First-principles data

Within r2SCAN+rVV10, trigonal ScInSnF6 (P3m1, trigonal) is found to have a ferroelectric switching barrier (upper bound) of 257 meV atom⁻¹, a polar double-well depth (upper bound) of 257 meV atom⁻¹, an upper limit of the intrinsic coercive field of 51.4 MV/cm and a total-energy difference E(nonpolar reference) − E(polar) of 257 meV atom⁻¹.

orthorhombic FeAlTiO5 (Cmc2_1, orthorhombic) was studied in r2SCAN+U (remark: without LO-TO splitting), where its top zone-centre optical mode equals 808 cm⁻¹.

hexagonal Mn5Ge3 (P6_3/mcm, hexagonal) was studied in DFT-r2SCAN, where its combined compliance S11 + S12 (0 K) equals 3.64 1/TPa, its s13(0 K) equals -0.31 1/TPa and its s33(0 K) equals 4.46 1/TPa.

Within r2SCAN+rVV10, InTeBr (P21/c) is found to have an enthalpy of formation of -0.69 eV per atom.